Computed values

silicon–germanium with 20% germanium content, grown at 900 °C and doped with gallium to 10^20 atoms/cm³ was studied in HSE (25% exact exchange in Si, 33% in Ge), where its acceptor binding energy equals 0.0430 eV.

GaP doped to 10^17.75 cm⁻³ with carbon and heat-treated at 500 °C following growth at 1000 °C in 10^−2 bar of hydrogen with the anion chemical potential a fraction 0 of the way from the anion-poor to the anion-rich limit was studied in HSE (33% exact exchange) with charged-cell correction, where its acceptor binding energy equals 0.0393 eV.

cubic GaN doped with magnesium to a concentration of 10^18.5 cm⁻³ and annealed at 900 °C after growth at 1200 °C, anion share 1 and a hydrogen pressure of 10^−1 bar was studied in VASP (PBEsol) (remark: hydrogen from H2 or its compound with the anion, whichever gives it the lower chemical potential), where its acceptor binding energy equals 0.127 eV.

Within VASP (PBEsol), Li-doped Cu2O (10^18.5 cm⁻³) grown at 800 °C with an anion share of 1 is found to have an acceptor binding energy of 0.145 eV.

825 °C-grown Ge with 10^20.08/cm³ Ga doping was studied in HSE (25% exact exchange in Si, 33% in Ge), where its acceptor binding energy equals 0.00983 eV.

Within HSE (33% exact exchange) with Kumagai-Oba correction, GaSb, doped with 10^20.7 cm⁻³ Be, grown at 700 °C with anion share 0.79 is found to have an acceptor binding energy of 0.0107 eV.

Within VASP (PBEsol with hybrid band edges), GeO2, doped with 10^19 cm⁻³ Al, grown at 800 °C with anion share 1 and 10^−1 bar of hydrogen, annealed at 750 °C (remark: hydrogen from H2 or its compound with the anion, whichever gives it the lower chemical potential) is found to have an acceptor binding energy of 0.313 eV.

zinc-doped CuGaSe2 with a dopant concentration of 10^19.4 cm⁻³, grown at 375 °C with anion and copper shares of 1 and 1 respectively was studied in our DFT code (r2SCAN), where its acceptor binding energy equals 0.0408 eV.